Compound  Symmetry  Functional  Result
Ba2 S1 Sb2 Sc2  I4/mmm  r²SCAN+rVV10  size of the Sc NMR quadrupolar coupling CQ 29.3 MHz; highest Sc NQR frequency 6.13 MHz; EFG tensor eigenvalue Vzz for Sb -0.80 ×10²¹ V/m²; asymmetry parameter η of the Sb EFG tensor 0.00; size of the Sb NMR quadrupolar coupling CQ 10.6 MHz; highest Sb NQR frequency 3.17 MHz
La1 Rb3 Sc2 Te6  C2/m  r²SCAN+rVV10  size of the Sc NMR quadrupolar coupling CQ 0.537 MHz; highest Sc NQR frequency 0.115 MHz
Ba2 In1 Pd3  R3̄m  r2SCAN  size of the Pd NMR quadrupolar coupling CQ 131 MHz; highest Pd NQR frequency 38.0 MHz; EFG tensor eigenvalue Vzz for In -4.31 ×10²¹ V/m²; asymmetry parameter η of the In EFG tensor 0.00; size of the In NMR quadrupolar coupling CQ 80.5 MHz; highest In NQR frequency 13.4 MHz
La1 N4 Na2 Re1  Pmn2₁  r2SCAN  size of the La NMR quadrupolar coupling CQ 30.9 MHz; highest La NQR frequency 6.27 MHz; EFG tensor eigenvalue Vzz for Re 13.5 ×10²¹ V/m²; asymmetry parameter η of the Re EFG tensor 0.68; size of the Re NMR quadrupolar coupling CQ 633 MHz; highest Re NQR frequency 176 MHz
NaSF5  Pnma  r2SCAN  size of the S NMR quadrupolar coupling CQ 23.9 MHz; highest S NQR frequency 11.9 MHz
Ca2 F6 Mn1  P4₂/mnm  r²SCAN+U  size of the Mn NMR quadrupolar coupling CQ 20.7 MHz; highest Mn NQR frequency 6.07 MHz
V3Co2Ga2  R-3m  r2SCAN  size of the Ga NMR quadrupolar coupling CQ 14.0 MHz; highest Ga NQR frequency 7.00 MHz
S4 Sc1 Ta2  Imm2  r2SCAN  size of the Ta NMR quadrupolar coupling CQ 725 MHz; highest Ta NQR frequency 153 MHz
Al2 Au1 Ba1 Ge1  I4mm  r2SCAN  size of the Al NMR quadrupolar coupling CQ 7.78 MHz; highest Al NQR frequency 2.29 MHz; EFG tensor eigenvalue Vzz for Ge 0.56 ×10²¹ V/m²; asymmetry parameter η of the Ge EFG tensor 0.00; size of the Ge NMR quadrupolar coupling CQ 2.67 MHz; highest Ge NQR frequency 0.444 MHz
C₁₂H₈BrClN₂O₄  P1̄  r²SCAN+rVV10  size of the Cl NMR quadrupolar coupling CQ 72.9 MHz; highest Cl NQR frequency 36.7 MHz
Cl6 Ga1 Pa1 Rb1  P3̄1c  r²SCAN+rVV10  size of the Ga NMR quadrupolar coupling CQ 5.96 MHz; highest Ga NQR frequency 2.98 MHz; EFG tensor eigenvalue Vzz for Cl 4.26 ×10²¹ V/m²; asymmetry parameter η of the Cl EFG tensor 0.56; size of the Cl NMR quadrupolar coupling CQ 8.41 MHz; highest Cl NQR frequency 4.42 MHz
C₈H₉NO₉Zn  P1̄  r²SCAN+rVV10  size of the Zn NMR quadrupolar coupling CQ 5.23 MHz; highest Zn NQR frequency 1.49 MHz
Cl8 K2 Th1  C2/m  r²SCAN+rVV10  size of the Th NMR quadrupolar coupling CQ 738 MHz; highest Th NQR frequency 199 MHz
C2 Cl1 Cs1 N2 Ni1  I4/mmm  r2SCAN  size of the Cl NMR quadrupolar coupling CQ 17.4 MHz; highest Cl NQR frequency 8.72 MHz
Cr1 Mg14 Ni1 O16  Pmmm  r²SCAN+U  size of the Cr NMR quadrupolar coupling CQ 33.1 MHz; highest Cr NQR frequency 17.2 MHz
delafossite CuAlO₂  R3̄m  r2SCAN  size of the Al NMR quadrupolar coupling CQ 3.42 MHz; highest Al NQR frequency 1.03 MHz; EFG tensor eigenvalue Vzz for O 3.42 ×10²¹ V/m²; asymmetry parameter η of the O EFG tensor 0.00; size of the O NMR quadrupolar coupling CQ 2.12 MHz; highest O NQR frequency 0.636 MHz